[MACE-MPA-0 (machine-learned potential)] Sn2GeSi5 (Cm): Debye temperature Θ_D from the average sound velocity = 323.6 K